{"formula": "NaF(001) with a TiAl(101) overlayer", "xc": "r2SCAN+rVV10", "metal–substrate distance [Å]": 2.22}
{"formula": "BaF₂(111) with a Pd(001) overlayer", "xc": "r2SCAN+rVV10", "metal–substrate distance [Å]": 2.29}
{"formula": "Sr-terminated SrHfO₃(010) with a W(110) overlayer", "xc": "r2SCAN+rVV10", "metal–substrate distance [Å]": 2.37}
{"formula": "diamond-type C(111) with a Pd(111) overlayer", "xc": "r2SCAN+rVV10", "metal–substrate distance [Å]": 1.95}
{"formula": "Ir(111) on Si3N4(10−10) (β-silicon nitride structure)", "xc": "r2SCAN+rVV10", "metal–substrate distance [Å]": 1.95}
{"formula": "GaN(10−10) with a RuAl(110) overlayer", "xc": "r2SCAN+rVV10", "metal–substrate distance [Å]": 2.02}
{"formula": "Li₂O(111) with an Ag(001) overlayer", "xc": "r2SCAN+rVV10", "metal–substrate distance [Å]": 2.31}
{"formula": "anatase-type TiO₂(101) with a Pd(001) overlayer", "xc": "r2SCAN+rVV10", "metal–substrate distance [Å]": 1.75}
{"formula": "NaCl(110) with a CuAu(101) overlayer", "xc": "r2SCAN+rVV10", "metal–substrate distance [Å]": 2.64}
{"formula": "corundum-type Ga₂O₃(0001) with an Ag(111) overlayer", "xc": "r2SCAN+rVV10", "metal–substrate distance [Å]": 2.20}
{"formula": "NbN(110) with a W(110) overlayer", "xc": "r2SCAN+rVV10", "metal–substrate distance [Å]": 1.87}
{"formula": "CuAu(101) on HfO2(−111) (baddeleyite structure)", "xc": "r2SCAN+rVV10", "metal–substrate distance [Å]": 1.96}
{"formula": "Ta₂O₅(110) with an Ir(111) overlayer", "xc": "r2SCAN+rVV10", "metal–substrate distance [Å]": 2.13}
{"formula": "Nb(110) on CeO2(111) (fluorite structure)", "xc": "r2SCAN+rVV10", "metal–substrate distance [Å]": 1.40}
{"formula": "YF₃(111) with a Cd(0001) overlayer", "xc": "r2SCAN+rVV10", "metal–substrate distance [Å]": 2.37}
{"formula": "LaOCl(001) with a Nb(110) overlayer", "xc": "r2SCAN+rVV10", "metal–substrate distance [Å]": 2.04}
{"formula": "Li(110) on AlN(10−10) (wurtzite structure)", "xc": "r2SCAN+rVV10", "metal–substrate distance [Å]": 1.94}
{"formula": "SnO(001) with a Pd(001) overlayer", "xc": "r2SCAN+rVV10", "metal–substrate distance [Å]": 2.03}
{"formula": "Cu3Au(111) on TiSi-ended Ti5Si3(10−11) (Mn5Si3 structure)", "xc": "r2SCAN+rVV10", "metal–substrate distance [Å]": 1.04}
{"formula": "NaF(110) with a Ru(0001) overlayer", "xc": "r2SCAN+rVV10", "metal–substrate distance [Å]": 2.46}
{"formula": "CaTiO₃(001) with a Cr(110) overlayer", "xc": "r2SCAN+rVV10", "metal–substrate distance [Å]": 1.27}
{"formula": "polar orthorhombic hafnia-type HfO₂(100) with a Sn(100) overlayer", "xc": "r2SCAN+rVV10", "metal–substrate distance [Å]": 2.55}
{"formula": "CaTiO₃(001) with a TiN(001) overlayer", "xc": "r2SCAN+rVV10", "metal–substrate distance [Å]": 1.85}
{"formula": "CaF₂(111) with a Pd(111) overlayer", "xc": "r2SCAN+rVV10", "metal–substrate distance [Å]": 2.44}